EuRhIn2 in Cmcm | DFT (r2SCAN) | electrons per atom (filled shells, Eu 5d) 1.7 | band centre from the Fermi level (filled shells, Eu 5d) -2.88 eV | electrons per atom (filled shells, Eu 4f) 6.8 | band centre from the Fermi level (filled shells, Eu 4f) -0.37 eV | electrons per atom (filled shells, Rh 4d) 8.5 | band centre from the Fermi level (filled shells, Rh 4d) -2.11 eV
BaIn2Se4 in Fddd | r2SCAN+rVV10 | electrons per atom (filled shells, Ba 5p) 6.0 | band centre from the valence band top (filled shells, Ba 5p) -12.06 eV | electrons per atom (filled shells, In 5s) 1.0 | band centre from the valence band top (filled shells, In 5s) -5.43 eV | electrons per atom (filled shells, In 5p) 1.6 | electrons per atom (filled shells, Se 4p) 4.8